Calculated properties

Task: estimate the r2SCAN meta-GGA result for Sc4In3N7 in I4/mmm (at 6 GPa).
Answer: average volume per atom 11.7 Å³/atom

Q: What does GGA-PBEsol give for La2BiSbO4Te2 in Amm2?
A: The average volume per atom is 20.1 Å³/atom.

Q: What does r2SCAN meta-GGA give for NiAgIr6 in P4/mmm?
A: The average volume per atom is 14.2 Å³/atom.

Task: estimate the r2SCAN meta-GGA result for Sc5Pt4Li in P4/mmm (-2.4% biaxial strain parallel to (001)).
Answer: average volume per atom 18.2 Å³/atom

Q: What does PET-OMat-S (machine-learned potential) give for Co3PdNi2 in P2/m?
A: The average volume per atom is 11.7 Å³/atom.

Q: What does r2SCAN meta-GGA give for NbWCoAl6 in P2?
A: The average volume per atom is 14.9 Å³/atom.

Task: estimate the rev-vdW-DF2 result for SnMoSe4 in Cm.
Answer: average volume per atom 23.2 Å³/atom

Task: estimate the r2SCAN meta-GGA result for Ba2ZrBiO6 in P21/c (remark: doubtful).
Answer: average volume per atom 15.8 Å³/atom

Q: What does GGA-PBEsol give for Fe7InN2 in Fm-3m?
A: The average volume per atom is 10.6 Å³/atom.

Q: What does r2SCAN+rVV10 give for Rh8CuNi in P4/mmm?
A: The average volume per atom is 13.2 Å³/atom.

Q: What does GGA-PBEsol give for Pt2Cu3Al2 in R3m?
A: The average volume per atom is 13.5 Å³/atom.

Q: What does GGA-PBEsol give for Mn2Fe2Pd3 in Imm2 (remark: doubtful)?
A: The average volume per atom is 12.7 Å³/atom.